Calculated properties

bismuth metasilicate (No. 36) was studied in r2SCAN, under hydrostatic pressure, where its bulk modulus under hydrostatic pressure equals 75 GPa.